{"formula": "NASICON-type CdZr4(PO4)6", "case": "300 K", "xc": "r²SCAN", "50% quantile of the κL-weighted phonon frequency distribution for a 100 nm grain size [cm^-1]": 80}
{"formula": "Lu(OH)2Cl", "sg": "Pnma", "case": "at 300 K", "xc": "r2SCAN+rVV10", "90% quantile of the κL-weighted phonon frequency distribution for a 100 nm grain size [cm^-1]": 294}
{"formula": "Cd3Al2Si3O12 garnet", "case": "600 K", "xc": "r²SCAN", "50% quantile of the κL-weighted phonon frequency distribution for a 100 nm grain size [cm^-1]": 58, "90% quantile of the κL-weighted phonon frequency distribution for a 100 nm grain size [cm^-1]": 383}
{"formula": "CaNiP4O12", "sg": "#15", "case": "300 K", "xc": "r2SCAN+U", "90% quantile of the κL-weighted phonon frequency distribution for a 100 nm grain size [cm^-1]": 223}
{"formula": "K2PdC2", "sg": "#164", "case": "300 K", "xc": "r²SCAN", "50% quantile of the κL-weighted phonon frequency distribution for a 100 nm grain size [cm^-1]": 93, "90% quantile of the κL-weighted phonon frequency distribution for a 100 nm grain size [cm^-1]": 405}
{"formula": "AlTa3(PO4)6", "sg": "#146", "case": "300 K", "xc": "r²SCAN", "50% quantile of the κL-weighted phonon frequency distribution for a 100 nm grain size [cm^-1]": 65, "90% quantile of the κL-weighted phonon frequency distribution for a 100 nm grain size [cm^-1]": 216}
{"formula": "Ca3Mo2Si3O12", "sg": "Ia-3d", "case": "at 600 K", "xc": "r2SCAN+U", "50% quantile of the κL-weighted phonon frequency distribution for a 100 nm grain size [cm^-1]": 89, "90% quantile of the κL-weighted phonon frequency distribution for a 100 nm grain size [cm^-1]": 239}
{"formula": "Ca3Sc2Ge3O12", "sg": "#230", "case": "300 K", "xc": "r²SCAN", "50% quantile of the κL-weighted phonon frequency distribution for a 100 nm grain size [cm^-1]": 84, "90% quantile of the κL-weighted phonon frequency distribution for a 100 nm grain size [cm^-1]": 219}